First-principles data

crystal; space group; case; method; remark; result
CuAl₂; #140; randomly placed Ti atoms on Al sites, 6.2 per 100 lattice sites, or 9% of the Al sites; LDA on PBEsol geometries; -; g(EF), electronic density of states per atom at the Fermi level 0.41 states/(eV atom)
TiSi₂; #63; free-standing 1.36 nm diameter [100] nanowire, 36 atoms per repeat, as Ti12Si24; PBEsol on rescaled r2SCAN geometries; "functionals differ widely on its moments; its moments gain little, and may vanish with more k-points"; g(EF), electronic density of states per atom at the Fermi level 0.691 states/(eV atom)
Al3Sc; Pm-3m; randomly placed Re atoms on Al sites, 2.9 per 100 lattice sites, or 4% of the Al sites; LDA on PBEsol geometries; -; g(EF), electronic density of states per atom at the Fermi level 0.37 states/(eV atom)
Ta; #229; randomly placed Nb atoms on Ta sites, 25.0 per 100 lattice sites; r2SCAN on PBEsol geometries; -; g(EF), electronic density of states per atom at the Fermi level 1.2 states/(eV atom)
MoP; #187; free-standing 3.02 nm thick (0001) film, 19 atomic layers, both faces Mo-terminated, with 5.5 F atoms/nm² adsorbed in an ordered layer on the top face; PBEsol + non-self-consistent spin-orbit coupling on rescaled r2SCAN geometries; -; N(EF) per atom of the conductor 0.567 states/(eV atom)
WSi₂; #139; free-standing 1.14 nm thick (110) film, 5 atomic layers, with 5.6 N atoms/nm² adsorbed in an ordered layer on the top face; r²SCAN; -; N(EF) per atom of the conductor 0.494 states/(eV atom)
Pt₂Al₃; #164; free-standing 1.18 nm diameter [2-1-10] nanowire, 29 atoms per repeat, as Al17Pt12; r²SCAN; partly reconstructed from the ideal cut; g(EF), electronic density of states per atom at the Fermi level 0.339 states/(eV atom)
TiSi; #62; antisite disorder, long-range order parameter 0.50, where 1 is ordered and 0 random, begun with parallel moments; r2SCAN on PBEsol geometries; "the lattice partly rebuilt itself on relaxing; a cell changed shape, which a film might not allow; this functional tends to overestimate metals' moments; relaxed without spin"; "g(EF), electronic density of states per atom at the Fermi level 0.61 states/(eV atom); energy per atom relative to the perfect crystal 0.390 eV atom⁻¹"
Al; #225; randomly placed Rh atoms on Al sites, 2.9 per 100 lattice sites; r2SCAN on PBEsol geometries; -; g(EF), electronic density of states per atom at the Fermi level 0.35 states/(eV atom)
NbAs; #109; free-standing 2.95 nm thick (001) film, 20 atomic layers, unlike faces with the top one Nb-terminated, with 8.3 O atoms/nm² adsorbed in an ordered layer on the top face; r²SCAN; -; N(EF) per atom of the conductor 0.165 states/(eV atom)
Ni; #225; free-standing 0.99 nm diameter [110] nanowire, 18 atoms per repeat; RPBE on rescaled PBEsol geometries; -; g(EF), electronic density of states per atom at the Fermi level 1.89 states/(eV atom)
OsSi; #221; free-standing 0.57 nm diameter [100] nanowire, 6 atoms per repeat, as Os3Si3; RPBE on rescaled r2SCAN geometries; "functionals differ widely on its moments; its moments gain little, and may vanish with more k-points"; g(EF), electronic density of states per atom at the Fermi level 0.897 states/(eV atom)